DFT results

According to HSE06-D3(BJ) on r2SCAN+rVV10 geometries, one Si atom on free-standing monolayer H-phase WS2 with the closest cross-face pair of S vacancies (saddle-point configuration for penetration) (remark: bonds of the sheet break open) has a computed gap between the filled and empty levels at Γ (in a periodic sheet of 79 atoms) of 0.99 eV.
At the HSE06-D3(BJ) on r2SCAN+rVV10 geometries level, one O atom on free-standing monolayer h-BN, four-atom hole around one N (that N and its three neighbours removed) (at the landing position) (remark: bonds of the sheet break open) shows a computed gap between the filled and empty levels at Γ (in a periodic sheet of 68 atoms) of 2.59 eV.